At the r2SCAN level, ZrHfO₄ in I4̄m2 (-1.5% biaxial strain parallel to (001)) shows a computed lowest direct bandgap of 5.041 eV.